DFT results

| formula | space group | system | method | result |
|---|---|---|---|---|
| Pu2PaNa3N6 | C2/m | - | r2SCAN | size of the spin moment per plutonium atom with spin-orbit interaction included 2.90 μ_B |
| Ir5MgY2B2 | P4/mbm | Mössbauer signal from 193Ir nuclei | r2SCAN | ⟨δ⟩ relative to Ir metal -0.02 mm/s |